| crystal | space group | system | method | remark | result |
|---|---|---|---|---|---|
| (110)-oriented CrFeSi surface | F-43m, No. 216 | 16.8 Å film | GGA-PBEsol | - | surface energy γ 3.03 J m⁻² |
| In4AlAsSb4 | P1 | Ga substituting for In (site 4 of 4), 1 in 12 | GGA-PBEsol | - | theoretical energy of the lowest unoccupied state relative to the highest occupied state 0.000 eV |
| (010)-oriented SrPd2Al surface | Pmmn, No. 59 | 6.9 Å film | LDA | - | work function Φ 3.50 eV |
| 2H-WTe2 | P63/mmc | Pb substituting for W, 1 in 8 | LDA | - | theoretical energy of the lowest unoccupied state relative to the highest occupied state 0.000 eV |
| Ba2Pd6CuP | R-3m, No. 166 | - | GGA-PBEsol | - | density of states N(E) averaged over approximately EF ± 0.4 eV 0.401 states/eV per atom |
| WCl2Br2 | Immm, No. 71 | neutral W on the Br site (site 1 of 2), 30-atom cell | r2SCAN+rVV10 | - | theoretical energy of the lowest unoccupied state relative to the highest occupied state 0.074 eV |
| LiTaCoAl | F-43m, No. 216 | neutral Li on the Ta site, 32-atom cell | rev-vdW-DF2 | doubtful: the moment doesn't fit the electron count, so bands are partly filled on this k-mesh | net spin magnetization integrated over the cell 2.708 Bohr magnetons; largest on-site spin moment 0.264 Bohr magnetons |
| VGa2Al8 | P-1 | Zn substituting for Ga, 1 in 6 | GGA-PBEsol | - | density of states N(E) averaged over approximately EF ± 0.4 eV 0.429 states/eV per atom |